DFT results

Crystal; Symmetry; Method; Result
Ru2PdGa3; P4/mmm; r²SCAN; "interband ε2 (0.5 eV) 43; interband ε2 (0.75 eV) 30; interband ε2 (1 eV) 18; interband ε2 (1.25 eV) 15; interband ε2 (1.5 eV) 9.2; interband ε2 (2 eV) 12"
Co2P2O7·2H2O; P2_1/c; r2SCAN+U; bulk modulus 73 GPa
BaYCuCoO5; P4mm; r2SCAN+U; "bulk over shear modulus 1.98; longitudinal sound speed 5.81 km/s; transverse sound speed 3.19 km/s; mean sound speed 3.56 km/s; Debye temperature 455 K; minimum lattice thermal conductivity 1.2 W/(m K)"
Ba4Nb14O23; Cmmm; r²SCAN; "plasma frequency 1.96 eV; rms Fermi velocity 2.73 ×10⁵ m/s; resistivity times mean free path 41.8 ×10⁻¹⁶ Ω m²; lowest plasma frequency 1.05 eV; highest plasma frequency 2.94 eV; resistivity times mean free path along best axis 19.9 ×10⁻¹⁶ Ω m²"